Simulation summary

amorphous SiO2 with 4.1 OH per nm², reaction O-H* + Ru(EtCp)(dmpd) → O-Ru(EtCp)* + Hdmpd (Ru(EtCp)(dmpd) = (2,4-dimethylpentadienyl)(ethylcyclopentadienyl)ruthenium) at a full inhibitor layer of (dimethylamino)trimethylsilane (bound by SiMe3(NMe2) + H* → SiC3H9* + C2H7N; 2.8 per nm²), less one molecule per cell,, 1.45 nm² cell, gas at 10 Pa / transition-state theory on HSE06-D3(BJ)//r2SCAN+rVV10 (remark: not checked against measurements; from a constrained structure, not a true saddle; one patch of a glass that a learned potential made; the slab has a lower form; the top may be a constrained point on the way into the layer; with estimated vibrations) / log10 of the net rate per site in s⁻¹ at 150 °C, ignoring competing reactions: -15.8 / log10 of the net rate per site in s⁻¹ at 250 °C, ignoring competing reactions: -13.1 / log10 of the net rate per site in s⁻¹ at 350 °C, ignoring competing reactions: -11.2